monoclinic ordered Mg0.25Zn0.75O in #8, (010) surface plane, 4.9 Å thick layer by DFT-r2SCAN -> electron affinity 3.6 eV
ordered GaTe0.5S0.5, sheet by DFT-r2SCAN (remark: doubtful) -> electron affinity 4.3 eV